Computed values

Calculations on Bi2Ga2Sc5 (No. 64) with DFT (r2SCAN) yield a mean Bader charge (Sc) of 1.47 e, a mean Bader charge (Ga) of -2.00 e and a mean Bader charge (Bi) of -1.68 e.
With DFT (r2SCAN), we obtain for Zn2MgBaGe2 (No. 164) a field gradient Vzz (Ge) of -0.08 ×10²¹ V/m², a field gradient's asymmetry (Ge) of 0.00, a quadrupole coupling size (Ge) of 0.393 MHz and a highest NQR line (Ge) of 0.065 MHz.